First-principles data

According to HSE06 hybrid DFT, Fe5Hf (#216) has a cell volume per atom of 13.9 Å³/atom.
According to HSEsol, TaTi3N (#221) has a cell volume per atom of 14.0 Å³/atom.
At the r2SCAN+rVV10 level, In3BiSb2S6 (Cm) shows a cell volume per atom of 26.1 Å³/atom.
At the DFT-LDA level, ZnCa3N (#221) shows a cell volume per atom of 21.6 Å³/atom.
At the r2SCAN meta-GGA level, W5Al2 (#166) shows a cell volume per atom of 15.6 Å³/atom.
At the PET-OMat-S (machine-learned potential) level, CaHgBr2 (R-3m) (remark: doubtful: it relaxed to a cell whose proportions differ from the given one's by over 8%) shows a cell volume per atom of 41.6 Å³/atom.
At the r2SCAN meta-GGA level, Sr2BaNa3AsSb2 (#38) shows a cell volume per atom of 31.6 Å³/atom.
At the HSE06 hybrid DFT level, Ag2ZnMgCs2S4 (#21) shows a cell volume per atom of 27.7 Å³/atom.
According to PET-OMat-S (machine-learned potential), Ga4Ir4Fe4Ti2ZrHf (#121) has a cell volume per atom of 14.2 Å³/atom.
At the r2SCAN meta-GGA level, Ir8La4Si7Ge (#121) shows a cell volume per atom of 17.8 Å³/atom.
At the r2SCAN meta-GGA level, Rh4IrNb5 (#123) shows a cell volume per atom of 15.7 Å³/atom.
According to DFT (PBEsol), BaSr2Ru3O9 (R3m) has a cell volume per atom of 12.9 Å³/atom.